Computed values

| crystal | system | theory | remark | result |
|---|---|---|---|---|
| amorphous SiO2 with 4.1 OH per nm² | reaction O-[C5H13O2Si]* + HfI4 → O-HfI3* + [C5H13O2Si]I at a full inhibitor layer of trimethoxy(propyl)silane (bound by Si(nPr)(OMe)3 + H* → SiC5H13O2* + CH4O; 2.8 per nm²), less one molecule per cell,, 1.45 nm² cell | rev-vdW-DF2//r2SCAN+rVV10 | not checked against measurements; one patch of a glass that a learned potential made; the slab has a lower form | transition-state energy (relative to the separated reactants) 0.98 eV; activation barrier (from the adsorbed state) 2.08 eV; reaction energy (from the separated reactants to the adsorbed products) -0.08 eV; reaction energy (from the separated reactants to the separated products) 0.46 eV |
| amorphous TiO₂ with 4.1×10¹⁴ OH/cm² | reaction HfCl4 → HfCl4* (between the inhibitors) at a full inhibitor layer of trimethoxy(propyl)silane (bound by Si(nPr)(OMe)3 + H* → SiC5H13O2* + CH4O; 2.0 per nm²), 1.46 nm² of surface per supercell | r2SCAN+rVV10 | not checked against measurements; one patch of a glass that a learned potential made; the top may be a constrained point on the way into the layer | transition-state energy (relative to the separated reactants) -0.55 eV; activation barrier (from the adsorbed state) 0.96 eV |
| clean Ru(0001) | reaction CCTBA → Co2(CO)5(C6H10)* + CO* (CCTBA = dicobalt hexacarbonyl tert-butylacetylene), 1.01 nm² of surface per supercell | r2SCAN+rVV10 | this method missed its lab check on barriers; a lower path may exist | transition-state energy (relative to the separated reactants) -6.89 eV |
| amorphous Al₂O₃ with 7.2×10¹⁴ OH/cm² | reaction O-H* + Mo(NMe2)4 → O-Mo(NMe2)3* + HNMe2 (Mo(NMe2)4 = tetrakis(dimethylamido)molybdenum) at a full inhibitor layer of (dimethylamino)trimethylsilane (bound by SiMe3(NMe2) + H* → SiC3H9* + C2H7N; 2.7 per nm²), 1.11 nm² of surface per supercell | rev-vdW-DF2//r2SCAN+rVV10 | not checked against measurements; one patch of a glass that a learned potential made; the slab has a lower form | transition-state energy (relative to the separated reactants) 2.14 eV; activation barrier (from the adsorbed state) 2.74 eV; shift of the transition-state energy by the inhibitor (inhibited less uninhibited surface, each at its best site) 3.03 eV; reaction energy (from the separated reactants to the adsorbed products) 1.65 eV; reaction energy (from the separated reactants to the separated products) 1.88 eV |